DFT results

* Ba2FeNbO6 in Fm-3m: LAK (remark: doubtful: it includes the strain energy of another functional's geometry) E − E(P4/mmm) -38.55 meV atom⁻¹
* CoNi in R-3m: LAK (remark: doubtful: it includes the strain energy of another functional's geometry) E − E(P4/mmm) 39.95 meV atom⁻¹
* Au2CoSn in F-43m: RPA@PBEsol (remark: doubtful: it includes the strain energy of another functional's geometry) E − E(P4/mmm) 3.72 meV atom⁻¹
* RuCuZn2 in Fm-3m: vdW-DF3-opt2 (remark: doubtful: it includes the strain energy of another functional's geometry) E − E(P4/mmm) 84.67 meV atom⁻¹
* Cd5Cu in Cmmm: WC (remark: doubtful: it includes the strain energy of another functional's geometry) E − E(P4/mmm) 22.53 meV atom⁻¹
* LaYAl2 in Fm-3m: HSE06 hybrid DFT (remark: doubtful: it includes the strain energy of another functional's geometry) E − E(P4/mmm) 9.08 meV atom⁻¹
* rock-salt LaSb in Fm-3m: HSE06 hybrid DFT (remark: doubtful: it includes the strain energy of another functional's geometry) E − E(P4/mmm) -338.3 meV atom⁻¹
* FeAu in R-3m: EAM (force field) E − E(P4/mmm) 37.35 meV atom⁻¹